monoclinic Sr3CaB8O16 in P2 | r²SCAN | ε_s: 6.6
Zn16Zr15TiN32 in P1 | r²SCAN | ε_s: 15.6
monoclinic lithium metavanadate in P2_1/c | r²SCAN | ε_s: 10.2; vs expt.: LiVO3 (C2/c): static permittivity = 20 (single crystal, along Z)
monoclinic La2Gd2Cu2MnO10 in P2_1/c | r2SCAN+U, with HSE06's ε∞ | ε_s: 23.9